{"compound": "Sr₂RuZnN", "space_group": "P4/mmm, tetragonal", "method": "r²SCAN", "Sr 4d contribution to N(EF) in states per eV per Sr atom": 0.51, "Ru 4d contribution to N(EF) in states per eV per Ru atom": 0.55, "Zn 3d contribution to N(EF) in states per eV per Zn atom": 0.004, "N 2p contribution to N(EF) in states per eV per N atom": 0.16}
{"compound": "CaPtGeSi2", "space_group": "I4mm", "method": "r²SCAN", "Ca 3d contribution to N(EF) in states per eV per Ca atom": 0.14, "Pt 5d contribution to N(EF) in states per eV per Pt atom": 0.17, "Ge 4s contribution to N(EF) in states per eV per Ge atom": 0.015, "Ge 4p contribution to N(EF) in states per eV per Ge atom": 0.28, "Si 3p contribution to N(EF) in states per eV per Si atom": 0.24}
{"compound": "Ag₅Bi", "space_group": "Cmmm, orthorhombic", "method": "r²SCAN", "Ag 4d contribution to N(EF) in states per eV per Ag atom": 0.041, "Bi 6s contribution to N(EF) in states per eV per Bi atom": 0.023, "Bi 6p contribution to N(EF) in states per eV per Bi atom": 0.62}
{"compound": "Ni4Pd2Pt", "space_group": "Cmmm", "method": "r²SCAN", "Ni 3d contribution to N(EF) in states per eV per Ni atom": 0.93, "Pd 4d contribution to N(EF) in states per eV per Pd atom": 0.57, "Pt 5d contribution to N(EF) in states per eV per Pt atom": 0.46}
{"compound": "Ag₂Br₃Cl", "space_group": "Pm, monoclinic", "method": "r2SCAN+rVV10", "Ag 4d contribution to N(EF) in states per eV per Ag atom": 0.40, "Br 4p contribution to N(EF) in states per eV per Br atom": 0.57, "Cl 3p contribution to N(EF) in states per eV per Cl atom": 0.29}
{"compound": "TiPt7Si2", "space_group": "I4/mmm", "method": "r²SCAN", "Ti 3d contribution to N(EF) in states per eV per Ti atom": 0.38, "Pt 5d contribution to N(EF) in states per eV per Pt atom": 0.17, "Si 3p contribution to N(EF) in states per eV per Si atom": 0.18}
{"compound": "BaPtAgIn", "space_group": "R3m, rhombohedral", "method": "r²SCAN", "Ba 5d contribution to N(EF) in states per eV per Ba atom": 0.44, "Pt 5d contribution to N(EF) in states per eV per Pt atom": 0.26, "Ag 4d contribution to N(EF) in states per eV per Ag atom": 0.050, "In 5s contribution to N(EF) in states per eV per In atom": 0.057, "In 5p contribution to N(EF) in states per eV per In atom": 0.84}
{"compound": "Ca3Au4Sn4", "space_group": "Immm", "method": "r²SCAN", "Ca 3d contribution to N(EF) in states per eV per Ca atom": 0.37, "Au 5d contribution to N(EF) in states per eV per Au atom": 0.070, "Sn 5s contribution to N(EF) in states per eV per Sn atom": 0.058, "Sn 5p contribution to N(EF) in states per eV per Sn atom": 0.40}
{"compound": "La₄TeS₃", "space_group": "P6₃/mmc, hexagonal", "method": "r2SCAN+rVV10", "La 5d contribution to N(EF) in states per eV per La atom": 0.51, "La 4f contribution to N(EF) in states per eV per La atom": 0.11, "Te 5s contribution to N(EF) in states per eV per Te atom": 0.002, "Te 5p contribution to N(EF) in states per eV per Te atom": 0.037, "S 3p contribution to N(EF) in states per eV per S atom": 0.038}
{"compound": "LaYAu₂Ga₂", "space_group": "P3̄m1, trigonal", "method": "r²SCAN", "La 5d contribution to N(EF) in states per eV per La atom": 0.75, "La 4f contribution to N(EF) in states per eV per La atom": 0.077, "Y 4d contribution to N(EF) in states per eV per Y atom": 0.47, "Au 5d contribution to N(EF) in states per eV per Au atom": 0.097, "Ga 4s contribution to N(EF) in states per eV per Ga atom": 0.014, "Ga 4p contribution to N(EF) in states per eV per Ga atom": 0.46}
{"compound": "Mg₅In₂Ga", "space_group": "I4/mmm, tetragonal", "method": "r²SCAN", "In 5s contribution to N(EF) in states per eV per In atom": 0.089, "In 5p contribution to N(EF) in states per eV per In atom": 0.36, "Ga 4s contribution to N(EF) in states per eV per Ga atom": 0.056, "Ga 4p contribution to N(EF) in states per eV per Ga atom": 0.47}
{"compound": "Sc₂TiIr₃", "space_group": "Cmmm, orthorhombic", "method": "r²SCAN", "Sc 3d contribution to N(EF) in states per eV per Sc atom": 0.30, "Ti 3d contribution to N(EF) in states per eV per Ti atom": 0.65, "Ir 5d contribution to N(EF) in states per eV per Ir atom": 0.54}
{"compound": "LaPd2Al4", "space_group": "Pnma", "method": "r²SCAN", "La 5d contribution to N(EF) in states per eV per La atom": 0.66, "La 4f contribution to N(EF) in states per eV per La atom": 0.080, "Pd 4d contribution to N(EF) in states per eV per Pd atom": 0.15, "Al 3p contribution to N(EF) in states per eV per Al atom": 0.30}
{"compound": "Zr6CoPd", "space_group": "I4/mmm", "method": "r²SCAN", "Zr 4d contribution to N(EF) in states per eV per Zr atom": 0.80, "Co 3d contribution to N(EF) in states per eV per Co atom": 0.34, "Pd 4d contribution to N(EF) in states per eV per Pd atom": 0.32}
{"compound": "Y₂MnCu₃Ga₄", "space_group": "P4̄m2, tetragonal", "method": "r²SCAN", "Y 4d contribution to N(EF) in states per eV per Y atom": 0.69, "Mn 3d contribution to N(EF) in states per eV per Mn atom": 0.54, "Cu 3d contribution to N(EF) in states per eV per Cu atom": 0.12, "Ga 4s contribution to N(EF) in states per eV per Ga atom": 0.029, "Ga 4p contribution to N(EF) in states per eV per Ga atom": 0.41}
{"compound": "ZrSnSb", "space_group": "Fddd, orthorhombic", "method": "r²SCAN", "Zr 4d contribution to N(EF) in states per eV per Zr atom": 0.71, "Sn 5s contribution to N(EF) in states per eV per Sn atom": 0.014, "Sn 5p contribution to N(EF) in states per eV per Sn atom": 0.39, "Sb 5s contribution to N(EF) in states per eV per Sb atom": 0.014, "Sb 5p contribution to N(EF) in states per eV per Sb atom": 0.25}
{"compound": "Tc₈N", "space_group": "P3̄m1, trigonal", "method": "r²SCAN", "Tc 4d contribution to N(EF) in states per eV per Tc atom": 0.75, "N 2p contribution to N(EF) in states per eV per N atom": 0.13}
{"compound": "V₂RhPt", "space_group": "P4/mmm, tetragonal", "method": "r²SCAN", "V 3d contribution to N(EF) in states per eV per V atom": 1.06, "Rh 4d contribution to N(EF) in states per eV per Rh atom": 0.38, "Pt 5d contribution to N(EF) in states per eV per Pt atom": 0.19}
{"compound": "Er₁₀Mn₁₃C₁₈", "space_group": "I4̄3m, cubic", "method": "r²SCAN", "Er 5d contribution to N(EF) in states per eV per Er atom": 0.10, "Mn 3d contribution to N(EF) in states per eV per Mn atom": 0.26, "C 2p contribution to N(EF) in states per eV per C atom": 0.055}
{"compound": "Pd₈AuAl₂", "space_group": "Immm, orthorhombic", "method": "r²SCAN", "Pd 4d contribution to N(EF) in states per eV per Pd atom": 0.32, "Au 5d contribution to N(EF) in states per eV per Au atom": 0.18, "Al 3p contribution to N(EF) in states per eV per Al atom": 0.28}
{"compound": "CsAg₂Hg₂F₇", "space_group": "I4/mmm, tetragonal", "method": "r²SCAN", "Ag 4d contribution to N(EF) in states per eV per Ag atom": 0.10, "Hg 5d contribution to N(EF) in states per eV per Hg atom": 0.00, "F 2p contribution to N(EF) in states per eV per F atom": 0.011}
{"compound": "BaMg₉Ag₂", "space_group": "I4₁/amd, tetragonal", "method": "r²SCAN", "Ba 5d contribution to N(EF) in states per eV per Ba atom": 1.30, "Ag 4d contribution to N(EF) in states per eV per Ag atom": 0.026}
{"compound": "CaAg₄In₄", "space_group": "I4/m, tetragonal", "method": "r²SCAN", "Ca 3d contribution to N(EF) in states per eV per Ca atom": 0.36, "Ag 4d contribution to N(EF) in states per eV per Ag atom": 0.037, "In 5s contribution to N(EF) in states per eV per In atom": 0.094, "In 5p contribution to N(EF) in states per eV per In atom": 0.36}
{"compound": "La2ScPd3Ga4", "space_group": "P-4m2", "method": "r²SCAN", "La 5d contribution to N(EF) in states per eV per La atom": 0.82, "La 4f contribution to N(EF) in states per eV per La atom": 0.12, "Sc 3d contribution to N(EF) in states per eV per Sc atom": 1.17, "Pd 4d contribution to N(EF) in states per eV per Pd atom": 0.27, "Ga 4s contribution to N(EF) in states per eV per Ga atom": 0.048, "Ga 4p contribution to N(EF) in states per eV per Ga atom": 0.66}